Simulation summary

* Ga₆TeSe₂S₃ (No. 156), +1.5% strain along the [11̄00] axis, no transverse cell relaxation: BEEF-vdW σ (uniaxial, tension positive) 1.188 GPa
* AgAuSiSSe₂ (No. 4): r2SCAN (remark: doubtful: the cells may differ in a second way, such as a distortion that only some of them made, so their differences needn't come from the stated change) absorption edge at α = 10 μm⁻¹ 2.812 eV, reflectivity at 589 nm 24.22 %, real part of the complex refractive index at 589 nm 2.938, absorption index k at 589 nm 0.029, real part of the complex refractive index at 193 nm 1.862, absorption index k at 193 nm 1.589
* InAl₃N₂As₂ (No. 8): mBEEF (remark: doubtful: the average over energy may be far from the value at the Fermi level itself, and can even change the other way) density of electronic states g(E) within roughly 0.2 eV on either side of the Fermi level 0.045 states/eV per atom
* SnTe₂ (No. 186), uniaxial [0001] strain of -3%: HSE06+D3(BJ) (remark: doubtful) density of electronic states g(E) within roughly 0.2 eV on either side of the Fermi level 0.223 states/eV per atom